DFT results

[r2SCAN+rVV10] amorphous Si37Ti32Nb31 oxide (remark: a learned potential made the glass; this method failed its lab check; its conductivities tend to be low): Allen–Feldman κ at 100 K = 0.433 W m⁻¹ K⁻¹, Allen–Feldman κ at 150 K = 0.591 W m⁻¹ K⁻¹, Allen–Feldman κ at 200 K = 0.702 W m⁻¹ K⁻¹, Allen–Feldman κ at 250 K = 0.784 W m⁻¹ K⁻¹, Allen–Feldman κ at 400 K = 0.930 W m⁻¹ K⁻¹, Allen–Feldman κ at 500 K = 0.981 W m⁻¹ K⁻¹